Calculated properties

At the RPBE at r2SCAN's lattice level, a Mg_C-O_C pair in diamond (carbon) (charge -2, Cs symmetry, atom: the defect's O, with 2 C and 1 Mg as neighbours) shows an Einstein frequency along the stiffest axis (all other atoms fixed) of 946 cm^-1. At the r²SCAN level, a C_N-V_N pair in cubic boron nitride (charge 0, Cs symmetry, atom: the defect's C, with 4 B as neighbours) shows an Einstein frequency along the stiffest axis (all other atoms fixed) of 1064 cm^-1, a middle principal Einstein frequency of the atom with the rest of the lattice held fixed of 1022 cm^-1 and an Einstein-oscillator wavenumber ν̃_E for one atom vibrating along its axis of smallest force constant in an otherwise rigid lattice of 912 cm^-1. At the RPBE at r2SCAN's lattice level, a Cl_C-Ga_Si pair in 4H-silicon carbide (4H polytype, charge -1, C1 but nearly Cs symmetry, atom: the defect's Cl, with 3 Si and 1 Ga as neighbours) shows an Einstein frequency along the stiffest axis (all other atoms fixed) of 313 cm^-1. At the r²SCAN level, C on O's site next to Si on Hf's site in HfO2 (Pca21) (charge -2, at a 4-fold site of O, C1 symmetry, atom: the defect's Si, with 3 O and 1 C as neighbours) shows an Einstein frequency along the stiffest axis (all other atoms fixed) of 550 cm^-1, a middle principal Einstein frequency of the atom with the rest of the lattice held fixed of 520 cm^-1 and an Einstein-oscillator wavenumber ν̃_E for one atom vibrating along its axis of smallest force constant in an otherwise rigid lattice of 430 cm^-1.